monoclinic CuMn₂BiTe₄ (Cm) by PBE -> a-axis length 15.10 Å, cell length b 4.521 Å, c-axis lattice parameter 7.816 Å, mass density 5.627 g/cm³, mean nearest-neighbour distance 2.710 Å, lattice angle β of the conventional cell 98.95 deg
trigonal MgZn₂Te₃ (P3m1) by PBE+D3 (remark: doubtful: it includes the strain energy of another functional's geometry) -> ΔHf -0.55 eV per atom